transition-state theory on HSE06-D3(BJ)//r2SCAN+rVV10 run on amorphous Si₃N₄, surface groups: 4.3 NH₂/nm² + 4.3 NH/nm², reaction C3H4F3S* → C3H3F3 + S* + H* at a full inhibitor layer of CF3C2H4SH (bound by CF3C2H4SH + NH2* → C3H4SF3* + NH3; 3.4 per nm²), A = 1.16 nm² per cell (remark: r2SCAN+rVV10 missed its lab check on layers' densities and losses; its edge-sharing tetrahedra may be unusually reactive; one patch of a glass that a learned potential made; the slab has a lower form) finished: Arrhenius activation energy of the forward reaction (250 °C) = 2.01 eV, log10 of the rate constant of the forward reaction in s⁻¹ (250 °C) = -6.4, log10 of the reverse rate constant in s⁻¹ (250 °C) = 3.2
transition-state theory on optB88-vdW//r2SCAN+rVV10 run on bare W(110) surface, reaction C2H5S* → C2H5* + S* at a full inhibitor layer of diethyl sulfide (bound by Et2S → C2H5S* + C2H5*; 2.7 per nm²), A = 1.48 nm² per cell (remark: r2SCAN+rVV10 missed its lab check on layers' densities and losses) finished: Arrhenius activation energy of the forward reaction (250 °C) = 0.24 eV, log10 of the rate constant of the forward reaction in s⁻¹ (250 °C) = 10.9, log10 of the forward rate per site in s⁻¹, ignoring the reverse reaction (250 °C) = 10.9
transition-state theory on optB88-vdW//r2SCAN+rVV10 run on amorphous Al₂O₃ surface bearing 7.2 OH groups per nm², reaction C11H19O2* + H* → Hthd at a full inhibitor layer of 2,2,6,6-tetramethyl-3,5-heptanedione (enol) (bound by Hthd + OH* → C11H19O2* + H2O; 1.8 per nm²), A = 1.11 nm² per cell (remark: r2SCAN+rVV10 missed its lab check on layers' densities and losses; crowded by its periodic images; one patch of a glass that a learned potential made; the slab has a lower form) finished: Arrhenius activation energy of the forward reaction (250 °C) = 1.36 eV, log10 of the rate constant of the forward reaction in s⁻¹ (250 °C) = -0.1, log10 of the reverse rate constant in s⁻¹ (250 °C) = 12.3
transition-state theory on ωB97M-V//r2SCAN+rVV10 run on amorphous WO₃ slab with a surface OH density of 4.1 per nm², modeling the native oxide on tungsten, reaction C4H9S* → C4H8 + S* + H* at a full inhibitor layer of butanethiol (bound by BuSH + OH* → C4H9S* + H2O; 4.1 per nm²), A = 1.46 nm² per cell (remark: r2SCAN+rVV10 missed its lab check on layers' densities and losses; one patch of a glass that a learned potential made) finished: Arrhenius activation energy of the forward reaction (250 °C) = 2.09 eV, log10 of the rate constant of the forward reaction in s⁻¹ (250 °C) = -7.4, log10 of the reverse rate constant in s⁻¹ (250 °C) = 0.4, Arrhenius activation energy of desorption of the gaseous product (250 °C) = 0.47 eV, log10 of the rate constant of desorption of the gaseous product in s⁻¹ (250 °C) = 12.2
transition-state theory on r2SCAN+rVV10 run on amorphous HfO₂ surface bearing 6.7 OH groups per nm², reaction C5H9O2* + H* → tBuCOOH at a full inhibitor layer of pivalic acid (bound by tBuCOOH + OH* → C5H9O2* + H2O; 3.3 per nm²), A = 1.19 nm² per cell (remark: this method missed its lab check on layers' densities and losses; from a constrained structure, not a true saddle; one patch of a glass that a learned potential made; with estimated vibrations) finished: Arrhenius activation energy of the forward reaction (250 °C) = 0.91 eV, log10 of the prefactor of the forward reaction in s⁻¹ (250 °C) = 13.5, log10 of the rate constant of the forward reaction in s⁻¹ (250 °C) = 4.7
transition-state theory on r2SCAN+rVV10 run on Cu₂O(100) with 5.6 bridging OH per 100 Å² (model for the native oxide on copper), reaction C6H11O* + H* → C6H12O at a full inhibitor layer of 3-hexyne (bound by hexyne + H* → C6H11*; 2.8 per nm²), A = 1.43 nm² per cell (remark: this method missed its lab check on layers' densities and losses) finished: Arrhenius activation energy of the forward reaction (250 °C) = 1.40 eV, log10 of the prefactor of the forward reaction in s⁻¹ (250 °C) = 12.2, log10 of the rate constant of the forward reaction in s⁻¹ (250 °C) = -1.3, log10 of the reverse rate constant in s⁻¹ (250 °C) = 12.6, Arrhenius activation energy of desorption of the gaseous product (250 °C) = 1.43 eV, log10 of the prefactor of desorption of the gaseous product in s⁻¹ (250 °C) = 19.2
transition-state theory on r2SCAN+rVV10 run on bare Ru(0001) surface, reaction C2F3O2* → C2F3O* + O* at a full inhibitor layer of CF3COOH (bound by CF3COOH → C2O2F3* + ½ H2; 6.3 per nm²), A = 1.57 nm² per cell (remark: this method missed its lab check on layers' densities and losses) finished: Arrhenius activation energy of the forward reaction (250 °C) = 1.32 eV, log10 of the prefactor of the forward reaction in s⁻¹ (250 °C) = 13.1, log10 of the rate constant of the forward reaction in s⁻¹ (250 °C) = 0.4, log10 of the forward rate per site in s⁻¹, ignoring the reverse reaction (250 °C) = 0.4
transition-state theory on r2SCAN+rVV10 run on bare Cu(111) surface, reaction C2H5* → C2H4 + H* at a full inhibitor layer of iodoethane (bound by EtI → C2H5* + I*; 2.7 per nm²), A = 1.48 nm² per cell (remark: this method missed its lab check on layers' densities and losses) finished: Arrhenius activation energy of the forward reaction (250 °C) = 0.65 eV, log10 of the prefactor of the forward reaction in s⁻¹ (250 °C) = 12.8, log10 of the rate constant of the forward reaction in s⁻¹ (250 °C) = 6.5, log10 of the reverse rate constant in s⁻¹ (250 °C) = 10.4, Arrhenius activation energy of desorption of the gaseous product (250 °C) = 0.36 eV, log10 of the prefactor of desorption of the gaseous product in s⁻¹ (250 °C) = 16.0
transition-state theory on optB88-vdW//r2SCAN+rVV10 run on amorphous InGaZnO₄ surface bearing 6.9 OH groups per nm², reaction C6H6N* + H* → aniline at a full inhibitor layer of aniline (bound by aniline + OH* → C6H6N* + H2O; 4.3 per nm²), A = 1.16 nm² per cell (remark: r2SCAN+rVV10 missed its lab check on layers' densities and losses; one patch of a glass that a learned potential made; the slab has a lower form) finished: Arrhenius activation energy of the forward reaction (250 °C) = 1.42 eV, log10 of the rate constant of the forward reaction in s⁻¹ (250 °C) = -0.3, log10 of the reverse rate constant in s⁻¹ (250 °C) = 5.2, Arrhenius activation energy of desorption of the gaseous product (250 °C) = 0.94 eV, log10 of the rate constant of desorption of the gaseous product in s⁻¹ (250 °C) = 9.1